Computed values

ZnAs2F12 [P-1], sheet, 2 layers by r2SCAN+D3(BJ) → electron affinity (EA) 5.72 eV
Ca2MgO3 [Immm], (010) surface plane, 11.6-Å-thick slab by r2SCAN+D3(BJ) → electron affinity (EA) 0.89 eV
AsBa2MgSb, film, in (100) orientation,, slab thickness of about 10 Å, indexed in the ordered cell, Ba atoms nearest the surface replaced with Ca by vdW-DF3-opt2 → electron affinity (EA) 3.21 eV
MgO6Si2Sn [C2/c], (001) surface plane, 10.3-Å-thick slab by HISS → electron affinity (EA) 2.41 eV